Simulation summary

crystal  case  method  remark  energy of the transition state relative to the neutral passivated site alone and an electron at the conduction edge of Si0.75Ge0.25 [eV]  energy of the final state relative to the neutral passivated site alone and an electron at the conduction edge of Si0.75Ge0.25 [eV]
a Si dangling bond (backed by two Ge and one Si) near the interface of HfO2/SiO2 on Si0.75Ge0.25(001) strained to Si  0.6 Å into the Si0.75Ge0.25 from interface 4, the lower (001) face of Si0.75Ge0.25 against SiO2, total charge -1, reaction: Si-H → bare Si + H in a nearby bond  DFT-HSE06  one path at one site in one model; the bonds that change differ from those named; this method missed its lab check  2.60  2.11